DFT results

crystal & case & method & remark & result \\
\hline
dissociation of adsorbed CH3NC(CH3)(O)NCH3 into adsorbed N,N'-dimethylacetamidinate and O on Ir(111) & Me-amd: N,N'-dimethylacetamidinate & RPBE//rev-vdW-DF2 & not checked against measurements & ΔrE for separately adsorbed species -0.99 eV \\
dissociation of adsorbed HCOOH into adsorbed COOH and H on Mo(110) with 2.3 preadsorbed Cp ligands per nm² & simulation cell of 1.75 nm² in the surface plane & r2SCAN+rVV10//rev-vdW-DF2 & not checked against measurements & ΔrE for separately adsorbed species -0.64 eV \\
methylated amorphous SiO2 (a model of SiOCH), with 2.8 Si-CH3 and 1.4 OH per nm², carrying the product of O-H* + Ru(C6H6)(chd) → O-Ru(C6H6)(chd·H)* & reaction Ru(C6H6)(chd·H)* + H2 → Ru(chd·H)(H2)* + C6H6 (with further changes of bonds), lateral cell area: 1.45 nm² & r2SCAN+rVV10 & not checked against measurements; one patch of a glass that a learned potential made; other bonds change too; the slab may have a lower form & final-state energy with products adsorbed, relative to reactants at infinite separation 0.66 eV; overall reaction energy, separated reactants to separated products 1.21 eV; desorption energy of the gaseous by-product 0.55 eV \\
AlCl3* + ScI3* -> AlCl3I* + ScI2* on Al/Sc-terminated Al3Sc (111) & - & rev-vdW-DF2 & this method puts whole depositions too far uphill & ΔrE for separately adsorbed species 1.31 eV \\
clean (0001) surface of ruthenium & reaction [C11H19O2]* + Ru(tmm)(CO)3 → [C11H19O2]Ru(tmm)(CO)2* + CO (Ru(tmm)(CO)3 = tricarbonyl(trimethylenemethane)ruthenium) at a full inhibitor layer of 2,2,6,6-tetramethyl-3,5-heptanedione (enol) (bound by Hthd → C11H19O2* + ½ H2; 1.9 per nm²), lateral cell area: 1.57 nm² & optB88-vdW//r2SCAN+rVV10 & not checked against measurements & final-state energy with products adsorbed, relative to reactants at infinite separation 0.98 eV; overall reaction energy, separated reactants to separated products 1.25 eV \\
Ni(PF3)4(a) → Ni(PF3)3(a) + PF3(a) at the Si-terminated NiSi2(111) surface & - & rev-vdW-DF2 & this method puts whole depositions too far uphill & ΔrE for separately adsorbed species -0.12 eV \\
surface reaction cyclo[CH(O)CHCHCHCHCH](ads) → C6H6(ads) + O(ads) on Rh(111) & - & optB88-vdW//rev-vdW-DF2 & not checked against measurements & ΔrE for separately adsorbed species -0.98 eV \\
CH3O* dissociation to CH3* + O* on the TiN(100) surface exposing both N and Ti & - & rev-vdW-DF2 & not checked against measurements & ΔrE for separately adsorbed species 0.04 eV \\
reaction Ni(Cp)* + O* → Ni* + cyclo[CH(O)CHCHCHCH]* on Ni(111) & - & rev-vdW-DF2 & this method puts whole depositions too far uphill & ΔrE for separately adsorbed species 1.22 eV \\
*CH3C(CH)N → *CH3C(C)N + *H over Co(0001) & - & rev-vdW-DF2 & not checked against measurements & ΔrE for separately adsorbed species 0.05 eV \\
otherwise adsorbate-free Si(001)-(2×1) & reaction SnH2* → SnH* + H* (decomposition of an adsorbed fragment; the group's H moves to a surface Si atom that is two bonds from its site) bridging the two atoms of one dimer (Si and Si), 2.36 nm² slab cell & r2SCAN+rVV10 & not checked against measurements; the path was followed in a higher electronic state & reaction energy -0.69 eV \\
the reaction Al(CH3)2* + RhCl(CO)2* → Al(CH3)2Cl* + Rh(CO)2* on Al/Rh-terminated RhAl(110) & - & r2SCAN+rVV10//rev-vdW-DF2 & this method puts whole depositions too far uphill & ΔrE for separately adsorbed species -0.76 eV \\
decomposition of adsorbed Al(C2H5)3 to adsorbed Al(C2H5)2 and adsorbed C2H5 on Al/Ni-terminated NiAl(110) & - & r2SCAN+rVV10//rev-vdW-DF2 & this method puts whole depositions too far uphill & ΔrE for separately adsorbed species -0.06 eV \\
a-Al2O3 with a surface OH coverage of 7.2 per nm² & reaction O-H* + MoO2Cl2 → O-MoO2Cl* + HCl at a full inhibitor layer of butyltrihydroxysilane (bound by Si(nBu)(OH)3 + OH* → SiC4H11O3* + H2O; 3.6 per nm²), less one molecule per cell,, lateral cell area: 1.11 nm² & r2SCAN+rVV10 & not checked against measurements; one patch of a glass that a learned potential made; the slab has a lower form & final-state energy with products adsorbed, relative to reactants at infinite separation -0.94 eV \\
NH* decomposition to H* and N* over the silicon-terminated (021) facet of C49 TiSi2 (indexed with a < c < b) & - & rev-vdW-DF2 & not checked against measurements & ΔrE for separately adsorbed species -0.05 eV \\
the reaction MoF* + H* → Mo* + HF* on Mo/Si-terminated tetragonal MoSi2(110) & - & RPBE//rev-vdW-DF2 & this method puts whole depositions too far uphill & ΔrE for separately adsorbed species 1.76 eV \\
the reaction H2O2* → OOH* + H* on Cu(111) & - & RPBE//rev-vdW-DF2 & not checked against measurements & ΔrE for separately adsorbed species 0.23 eV \\
chlorinated monoclinic HfO2(-111), with 2.3 terminal Cl and 6.9 bridging Cl per nm² & etch step *HfCl3 + *O + HF(g) + H2O(g) → *HfCl3-F + *O-H + H2O(g) (HF splitting its H-F bond over HfCl3 and O, with H2O as the proton's relay), lateral cell area of 1.31 nm² & r2SCAN+rVV10 & not checked against measurements; includes the strain of a crowded layer & overall reaction energy, separated reactants to separated products 0.29 eV; ΔE_rxn (separated reactants → separated products, most favourable site found) -0.54 eV \\
dissociation of adsorbed MoO(NH3) into adsorbed MoO(NH2) and H on Mo/N-terminated β-Mo2N(001) & - & rev-vdW-DF2 & this method puts whole depositions too far uphill & ΔrE for separately adsorbed species -1.26 eV \\
the reaction C2H6* → 2 CH3* on N-terminated ε-TaN(10-11) & - & RPBE//rev-vdW-DF2 & not checked against measurements & ΔrE for separately adsorbed species -0.69 eV \\
Hf2Si2O5N2 in the amorphous state & reaction Si-O + H2O → Si-OH + H-O of one molecule with one Si-O bond, minimum over the sampled bonds of this type & PBE0-D3(BJ) on r2SCAN+rVV10 geometries & the same calculation in r2SCAN+rVV10 missed its lab check on reaction energies; a learned potential made the glass; the search is unsure in glasses with a metal; includes a lasting rearrangement of the glass & ΔrE relative to the infinitely separated molecule and glass, negative if exoergic -1.15 eV \\
Si0.5Ge0.5(100)-2×1 with one F saturating the dangling bond of each dimer atom & etch step (*Ge)2(*GeF)SiF + H(g) → (*Ge)(*GeF)SiHF + *Ge• (H• breaking the Si-Ge back bond, from the Si side), at a site with one Si that starts bonded to F at 1.59, Ge at 2.38, Ge at 2.38 and Ge at 2.46 Å, whose 2.38 Å bond breaks, 1.22 nm² cell & HSE06-D3(BJ)//r2SCAN+rVV10 & not checked against measurements; one random arrangement of the alloy & product energy relative to the separated reactants -1.20 eV; product energy relative to the separated reactants at the best site found -1.25 eV \\
elementary step Co(cyclo[C(CHCH3)CHCHCHCH])* → Co* + cyclo[C(CHCH3)CHCHCHCH]* over CoSi2(111) with Si termination & - & optB88-vdW//rev-vdW-DF2 & this method puts whole depositions too far uphill & ΔrE for separately adsorbed species 0.84 eV \\
elementary step AlHI* + * → AlH* + I* on Al3Ta(110) with Al termination & - & rev-vdW-DF2 & this method puts whole depositions too far uphill & ΔrE for separately adsorbed species 0.34 eV \\